{"formula": "the third transition state in the aqueous cleavage of the Ga-As bond of Ga(OH)2(H2O)-AsH2 (a cluster model of GaAs) by HF", "case": "4 further explicit waters, etchant at 1 mol/L, a path on which the metal first binds the new group; at this point: Ga-As breaks", "xc": "B3LYP-D4/C-PCM", "d(Ga–As) for the bond to the leaving group [Å]": 3.297, "magnitude of the imaginary vibrational frequency [cm⁻¹]": 32}